Ru₃Ir [Pm3̄m, #221] was studied in DFT-PBEsol, where its resistivity ρ at 300 K equals 7.2 μΩ-cm.